a Cl1 Cs3 O1(010) slab [Pnma] (4.5 Å film) was studied in DFT-LDA (remark: doubtful: it includes the strain energy of another functional's geometry), where its surface energy equals 0.2 J/m².